First-principles data

Ag<sub>2</sub>O<sub>4</sub>U (space group I4/mmm, No. 139) was studied in r2SCAN meta-GGA, where its average electron effective mass equals 0.50 m_0.
Within r2SCAN meta-GGA, CdGa<sub>4</sub>Sb<sub>4</sub>Se (space group Cm, No. 8) is found to have an average electron effective mass of 0.03 m_0.
Within HSE06 hybrid DFT, CaGe4O9 (space group C2) is found to have an average electron effective mass of 0.36 m_0.
Within r2SCAN meta-GGA, BaHfNaNbO<sub>6</sub> (space group F-43m, No. 216) is found to have an average electron effective mass of 0.53 m_0.
K3BP2 (space group C2/c) was studied in WC (remark: doubtful), where its average electron effective mass equals 0.71 m_0.
AlF<sub>6</sub>Rb<sub>3</sub> (space group I4/m, No. 87) was studied in DFT (PBEsol), where its average electron effective mass equals 0.49 m_0.
InS (space group Pnnm, No. 58) (+1.5% shear deformation between [010] and [001]) was studied in r2SCAN meta-GGA, where its average electron effective mass equals 0.37 m_0. In experiments on unstrained InS (orthorhombic, Pnnm), the electron mass is 0.4 m_e.
Ag<sub>7</sub>F<sub>31</sub>Zr<sub>6</sub> (space group R-3, No. 148) was studied in r2SCAN+rVV10+SOC, where its average electron effective mass equals 0.72 m_0.